DFT results

| Formula | Space group | System | Method | Remark | Result |
|---|---|---|---|---|---|
| TaWMoP3 | Cm, #8 | - | GGA-PBEsol | - | cell volume per atom 14.6 A^3/atom |
| MgBeGeSiAs4 | I-4, #82 | - | GGA-PBEsol | - | cell volume per atom 21.5 A^3/atom |
| Ga3Al4P3As4 | R3m, #160 | - | HSE12s | - | theoretical E_g 1.88 eV |
| Ca2PSb2 | Immm, #71 | - | r2SCAN+SOC | - | cell volume per atom 26.2 A^3/atom |
| Zr5ScRu2Pt4 | I4mm, #107 | - | SG4 | - | theoretical E_g 0.00 eV |
| Ir2PdZn3 | Cmmm, #65 | - | r²SCAN | - | cell volume per atom 13.6 A^3/atom |
| ScTiCuGa | P4mm, #99 | - | GGA-PBEsol | - | E_f -0.36 eV/atom |
| Fe6Al3VSi2 | Cmmm, #65 | - | HISS | - | electronic density of states near the Fermi level (within about 0.4 eV) 0.268 states/eV per atom |
| Mo3IrRuAl3 | P3m1, #156 | - | r²SCAN | - | cell volume per atom 15.6 A^3/atom |
| Zr4N2AsSb | P-6m2, #187 | - | SevenNet-l3i5 (machine-learned potential) | doubtful: it relaxed to a cell whose proportions differ from the given one's by over 8% | E_f -1.27 eV/atom |
| K2CoF2Br2 | C2/m, #12 | - | PBEsol+SOC | - | magnetic moment 0.43 μB per atom |
| Zn2SnTe2Se2 | P2, #3 | under 4 GPa | HISS | - | theoretical lowest direct band-gap energy E_dir 0.871 eV |